Computed values

PBE run on InGaAl2N4(100) surface in I-4, thickness t = 6.9 Å finished: ionisation energy = 4.76 eV
r²SCAN run on Li4NCl(11-20) surface in R-3m, thickness t = 7.2 Å finished: ionisation energy = 3.53 eV